We ran r²SCAN on Mg substituting for Si at the (114)[1-10] symmetric tilt grain boundary in C11b WSi2 (substituting for Si 2.6 Å from the boundary plane, one solute atom per 0.82 nm²) (remark: not checked against measurements) and found that its segregation energy from substitutional solution in the WSi$_{2}$ bulk (negative when the solute is bound) is -0.04 eV.

When W substituting for Si at the coincidence interface of tetragonal WSi2(110) with Si-terminated 3C-SiC(111) (substituting on the most compressed Si site, one antisite atom per 0.71 nm², matched at 4:9 surface cells, rotated by 0.2°, SiC strained by -1.7% and -2.5%) is calculated with r²SCAN (remark: not checked against measurements; an idealized interface, with no sites tried inside the SiC), the segregation energy from substitutional solution in the WSi$_{2}$ bulk (negative when the solute is bound) is -0.96 eV.